Calculated properties

When tetragonal Ag4 Au5 Pd1 (space group P4/mmm) is calculated with r²SCAN, the bulk resistivity times mean free path along the axis where the product is largest is 13.7 ×10⁻¹⁶ Ω m².

We ran r²SCAN+rVV10 on TlAc3O3 (space group C2/m) and found that its bulk resistivity times mean free path along the axis where the product is largest is 663 ×10⁻¹⁶ Ω m².

We ran r²SCAN on tetragonal Ca2 Pt7 Sc1 Si3 (space group I-4m2) and found that its bulk resistivity times mean free path along the axis where the product is largest is 112 ×10⁻¹⁶ Ω m².

We ran r²SCAN on tetragonal Ga1 Ir2 Mn1 (space group P4/mmm) and found that its bulk resistivity times mean free path along the axis where the product is largest is 32.2 ×10⁻¹⁶ Ω m².

We ran r²SCAN on monoclinic Cu1 Ga5 (space group P2_1/m) and found that its bulk resistivity times mean free path along the axis where the product is largest is 16.3 ×10⁻¹⁶ Ω m².

We ran r²SCAN on ThCu4Al8 (space group I4/mmm) and found that its bulk resistivity times mean free path along the axis where the product is largest is 16.9 ×10⁻¹⁶ Ω m².

We ran r²SCAN+rVV10 on La4ON2 (space group R-3m) and found that its bulk resistivity times mean free path along the axis where the product is largest is 77.3 ×10⁻¹⁶ Ω m² and its spin polarization P of the electric current is -22 %.

When trigonal Ag1 Ca1 Cl6 Mn1 (space group P-31c) is calculated with r²SCAN+U, the bulk resistivity times mean free path along the axis where the product is largest is 111 ×10⁻¹⁶ Ω m² and the spin polarization P of the electric current is 100 %.

When ScCrAs2 (space group R-3m) is calculated with r²SCAN, the bulk resistivity times mean free path along the axis where the product is largest is 47.6 ×10⁻¹⁶ Ω m² and the spin polarization P of the electric current is -17 %.

When hexagonal Ge2 In3 Mg3 Pt1 (space group P-62m) is calculated with r²SCAN, the bulk resistivity times mean free path along the axis where the product is largest is 42.8 ×10⁻¹⁶ Ω m².

When TiFe6Ge (space group P4/mmm) is calculated with r²SCAN, the bulk resistivity times mean free path along the axis where the product is largest is 18.3 ×10⁻¹⁶ Ω m² and the spin polarization P of the electric current is 64 %.

When tetragonal H5 La2 (space group I4_1/amd) is calculated with r²SCAN, the bulk resistivity times mean free path along the axis where the product is largest is 50.4 ×10⁻¹⁶ Ω m².

We ran r²SCAN+rVV10 on monoclinic Ca1 Pt1 Sr3 (space group C2/c) and found that its bulk resistivity times mean free path along the axis where the product is largest is 46.0 ×10⁻¹⁶ Ω m².

When tetragonal Co1 Ge3 Pt4 Y2 (space group P-4m2) is calculated with r²SCAN, the bulk resistivity times mean free path along the axis where the product is largest is 32.1 ×10⁻¹⁶ Ω m² and the spin polarization P of the electric current is 12 %.

When CaPd5Si2 (space group Immm) is calculated with r²SCAN, the bulk resistivity times mean free path along the axis where the product is largest is 25.9 ×10⁻¹⁶ Ω m².

When rhombohedral Al4 Au1 La1 Si2 (space group R-3m) is calculated with r²SCAN, the bulk resistivity times mean free path along the axis where the product is largest is 78.2 ×10⁻¹⁶ Ω m².